First-principles data

When Ge2BiSbSe5 in R3m (+1% isotropic strain within the (0001) plane) is calculated with rev-vdW-DF2, the strain energy is 1.135 meV/atom and the mean in-plane stress (negative in compression) is 0.821 GPa. When InAl3P4 in P3m1 (+1% isotropic strain within the (11-20) plane) is calculated with GFN1-xTB (tight binding), the strain energy is 1.833 meV/atom and the mean in-plane stress (negative in compression) is 1.300 GPa. When fresnoite (Ba2TiSi2O8) (+1.5% isotropic strain within the (001) plane) is calculated with r²SCAN, the strain energy is 4.376 meV/atom and the mean in-plane stress (negative in compression) is 3.453 GPa. We ran Stillinger-Weber (force field) on zinc-blende ZnS (+1.6% axial strain along [001] at fixed cross-section) and found that its strain energy is 1.526 meV/atom and its uniaxial stress (tension positive) is 1.509 GPa. We ran r²SCAN on TiV3O6 in R3 (+0.5% isotropic strain within the (0001) plane) (remark: doubtful: it includes the strain energy of another functional's geometry) and found that its strain energy is -3.352 meV/atom. We ran PET-MAD-S 1.6 (machine-learned potential) on Sc2AlN3 in C2/c (+1.5% isotropic strain within the (100) plane) and found that its strain energy is 7.365 meV/atom and its mean in-plane stress (negative in compression) is 7.302 GPa. We ran PET-OMat-S (machine-learned potential) on Ge5Si2C3 in R3m ([0001]–[11-20] shear strain: +3.6%) and found that its strain energy is 3.254 meV/atom and its τ_shear is 1.885 GPa. When Li2MnV3O8 in P63mc (+1.5% shear strain between [1-100] and [0001]) is calculated with MACE-MPA-0 (machine-learned potential), the strain energy is 0.186 meV/atom and the τ_shear is 0.371 GPa. When zinc-blende cadmium sulphide (+1.5% isotropic strain within the (111) plane) is calculated with PBEsol, the strain energy is 3.052 meV/atom and the mean in-plane stress (negative in compression) is 1.491 GPa. When Zn2SSe in P3m1 (+2% uniaxial strain along [11-20], other dimensions held) is calculated with LDA, the strain energy is 2.852 meV/atom and the uniaxial stress (tension positive) is 2.411 GPa. When HfO2 in Pca21 (-2% biaxial strain in the (001) plane) is calculated with PBE (remark: doubtful), the strain energy is 13.70 meV/atom. When ZrTiMo4N6 in P-3m1 (+2.25% biaxial strain in the (0001) plane, other dimensions held) is calculated with PET-OMAD-S (machine-learned potential), the strain energy is 20.09 meV/atom and the mean in-plane stress (negative in compression) is 13.50 GPa. When zinc-blende indium(III) phosphide (-1.5% axial strain in the [110] direction) is calculated with GFN1-xTB (tight binding), the strain energy is 1.343 meV/atom and the uniaxial stress (tension positive) is -1.091 GPa. When SnSi2Ge3 in P3m1 (-0.5% axial strain in the [0001] direction) is calculated with GFN1-xTB (tight binding), the strain energy is 0.206 meV/atom and the uniaxial stress (tension positive) is -0.538 GPa. When CdZn5S5Se in P3m1 (-1% isotropic strain within the (11-20) plane) is calculated with PBE, the strain energy is 1.685 meV/atom and the mean in-plane stress (negative in compression) is -1.152 GPa. When cubic perovskite CsCdF3 in Pm-3m (+2% uniaxial strain along [110]) is calculated with PBEsol, the strain energy is 1.172 meV/atom and the uniaxial stress (tension positive) is 1.234 GPa.